Sr₃Mg₂Ga₄ (space group #12)
functional: r²SCAN
CIELAB lightness: 80
a*: -3
CIELAB yellow-blue coordinate b*: 3
CIELAB chroma C*: 4